| Compound | Space group | Case | Theory | Remark | Result |
|---|---|---|---|---|---|
| tetragonal Ba2RhAgN | P4/mmm | - | optB88-vdW | - | volume 26.1 Å³ per atom |
| rhombohedral BaSr2Cu | R3m | calcium-for-strontium substitution (CaSr) (site 2 of 2), 1-in-14 replacement | mBEEF | - | electronic DOS in a window of about ±0.4 eV centered on the Fermi energy 1.004 states/eV per atom |
| tetragonal ordered Hf2Sn0.5Ge0.5 | P4/mcc | neutral hafnium vacancy (VHf), 24-atom supercell | r²SCAN+SOC | - | electronic DOS in a window of about ±0.4 eV centered on the Fermi energy 0.645 states/eV per atom |
| tetragonal Co3NiAg2Al6 | I4mm | - | MACE-MPA-0 (machine-learned potential) | - | polycrystalline shear modulus in the Voigt-Reuss-Hill approximation 55.73 GPa; Hill Young's modulus EH 147.9 GPa; frequency of the highest optical mode at Γ in the computed cell 350.6 cm⁻¹; excess enthalpy over a mechanical mixture of P4/mmm Co2AgAl3 and P4/mmm Ni2AgAl3 4.418 meV per atom; Poisson's ratio νH in the Hill approximation 0.327; speed of sound (longitudinal, polycrystalline) 5.794 km s⁻¹ |
| HfZrNi2Ge4 | P4mm | - | DFT (r2SCAN) | - | lattice parameter a 3.797 angstrom; cell length c 8.865 angstrom |
| monoclinic ordered In0.5Ga0.5S | Cm | ultrathin sheet, 1-layer slab | DFT-LDA | doubtful | E_vac − E_CBM 3.80 eV |
| tetragonal Fe14CoNi | I4/mmm | - | DFT (PBEsol) | - | electronic DOS in a window of about ±0.4 eV centered on the Fermi energy 0.937 states/eV per atom; spin polarisation of the electronic states near the Fermi level 5.45 %; maximum local spin moment 2.413 Bohr magnetons; magnetocrystalline anisotropy energy (MAE, easy axis positive) -0.016 meV per atom; magnetocrystalline anisotropy energy per unit volume (positive values favor an easy axis) -0.239 MJ/m³; orbital magnetic moment of the most magnetic element 0.046 Bohr magnetons |
| LiBeN | P21/c | (001) surface, 7.1 Å film | hybrid DFT (HSE06) | - | specific surface energy 2.63 J/m^2 |